DFT results

r²SCAN run on VNi4Pd3 (No. 139) finished: electrons per atom (filled shells, V 3d) = 3.8, band centre from the Fermi level (filled shells, V 3d) = -2.58 eV, electrons per atom (filled shells, Ni 3d) = 8.8, band centre from the Fermi level (filled shells, Ni 3d) = -1.81 eV, electrons per atom (filled shells, Pd 4d) = 9.3, band centre from the Fermi level (filled shells, Pd 4d) = -3.52 eV